First-principles data

When Ga2Al4PN5 in C2 is calculated with PET-OMAD-S (machine-learned potential), the volume is 10.1 Å³ per atom.
When CuAgEuGe2 in F222 is calculated with MACE-MPA-0 (machine-learned potential), the volume is 19.9 Å³ per atom.